Calculated properties

Task: estimate the DFT (r2SCAN) result for monoclinic Hf2TiRuN4 in P2/m.
Answer: Ru-site bond length averaged over the 6 nearest neighbours 2.218 Å